## 2H-CuAlO2 in P63/mmc, (11-20) surface, 7.1 Å film
HSE06 results
electron affinity: 2.59 eV

## monoclinic ordered AlP₀.₂As₀.₆Sb₀.₂(010) surface in Cm, 4.1 Å film
r2SCAN+D3(BJ) results
electron affinity: 3.62 eV

## MoO3-II in P21/m, sheet, 1 layer
LDA results
electron affinity: 7.12 eV
measured: MoO3 (Pnma): electron affinity = 6.4 eV

## PbSeO3 in P21/m, sheet, 3 layers
rVV10 results
electron affinity: 3.18 eV

## orthorhombic diindium pentatelluride in Cmc2₁, 2D slab, 2 layers
HSE06@PBE results
electron affinity: 3.86 eV

## trigonal ZrSSe in P3m1, 2D slab, 2 layers
LDA results
remark: doubtful
electron affinity: 5.44 eV

## Al₃P₂As, film with its surfaces parallel to the (100) planes, about 8 Å thick ({110} on the underlying cubic axes), with N for the outermost As
GGA-PBEsol results
electron affinity: 4.04 eV

## zinc-blende BP in F-43m, (110) surface, 8.0 Å film
revPBE results
electron affinity: 4.90 eV

## SnS in Pnma, (010) surface, 8.1 Å film
GGA-PBEsol results
electron affinity: 4.08 eV
measured: SnS (Pnma): electron affinity = 3.65 eV (single crystal, 300 K, XPS and IPES)

## trigonal ordered CdS₀.₅Se₀.₅(112̄0) surface in P3m1, 4.3 Å film
GGA-PBE results
electron affinity: 3.80 eV

## monoclinic zinc tungstate(001) surface in P2/c, 9.8 Å film
GGA-PBE results
electron affinity: 4.85 eV

## Ta2O5 in Cmmm, (010) surface, 13.1 Å film
GGA-PBE results
electron affinity: 4.64 eV
measured: Ta2O5 (phase not stated): electron affinity = 3.3 eV

## diamond cubic Si in Fd-3m, (001) surface, 4.1 Å film, hydrogen-capped
GGA-PBE results
electron affinity: 3.36 eV

## tetragonal hafnium oxide(100) surface, 14.4 Å film
GGA-PBE results
electron affinity: 2.00 eV
measured: HfO2 (phase not stated): electron affinity = 2.7 eV

## trigonal ordered Ga₀.₅Al₀.₅P(112̄0) surface in P3m1, 7.8 Å film
PBE0@PBE results
electron affinity: 3.33 eV

## Hf3ZrS4Se4 in P3m1, sheet, 2 layers
PBE+D3(BJ) results
electron affinity: 5.12 eV